Q: What does r2SCAN give for Ag1 Mg1 O2 (space group No. 65)?
A: The lattice constant a is 5.553 Å, the lattice constant b is 11.33 Å, the lattice constant c is 2.993 Å, the density is 5.791 g/cm³, the mean distance to the nearest neighbour is 2.061 Å and the mean distance from Ag to its 2 nearest neighbours is 2.066 Å.